DFT results

monoclinic C12H11NO3S2 (P21, no. 4) | r2SCAN+rVV10 | shear modulus μ: 4.4 GPa | elastic modulus (E): 11.4 GPa | transverse contraction ratio: 0.31 | theoretical density: 1.47 g/cc | bulk modulus (K): 9.9 GPa | universal anisotropy factor AU: 1.1
Pt8Al2Si (C2/m) | r2SCAN | shear modulus μ: 58.4 GPa | elastic modulus (E): 160 GPa | transverse contraction ratio: 0.37 | theoretical density: 16.4 g/cc | bulk modulus (K): 206 GPa | universal anisotropy factor AU: 1.0
orthorhombic Ag3GaAl2 (Pmmn, no. 59) | r2SCAN | shear modulus μ: 39.6 GPa | elastic modulus (E): 105 GPa | transverse contraction ratio: 0.32 | theoretical density: 7.50 g/cc | bulk modulus (K): 97.0 GPa | universal anisotropy factor AU: 0.17
NdVO4 (I41/amd) | r2SCAN | shear modulus μ: 42.8 GPa | elastic modulus (E): 115 GPa | transverse contraction ratio: 0.35 | theoretical density: 4.93 g/cc | bulk modulus (K): 125 GPa | universal anisotropy factor AU: 4.7
CaPtAg (Imma) | r2SCAN | shear modulus μ: 40.8 GPa | elastic modulus (E): 108 GPa | transverse contraction ratio: 0.32 | theoretical density: 9.56 g/cc | bulk modulus (K): 102 GPa | universal anisotropy factor AU: 0.50
monoclinic AgSbSe3 (C2/m, no. 12) | r2SCAN+rVV10 | shear modulus μ: 9.6 GPa | elastic modulus (E): 26.6 GPa | transverse contraction ratio: 0.38 | theoretical density: 5.80 g/cc | bulk modulus (K): 35.1 GPa | universal anisotropy factor AU: 5.7
Mn5Al (Cmmm) | r2SCAN | shear modulus μ: 64.1 GPa | elastic modulus (E): 149 GPa | transverse contraction ratio: 0.16 | theoretical density: 6.05 g/cc | bulk modulus (K): 74.1 GPa | universal anisotropy factor AU: 1.9
Zr3Pd4Sb4 (Pm) | r2SCAN | shear modulus μ: 42.1 GPa | elastic modulus (E): 112 GPa | transverse contraction ratio: 0.33 | theoretical density: 8.52 g/cc | bulk modulus (K): 112 GPa | universal anisotropy factor AU: 0.27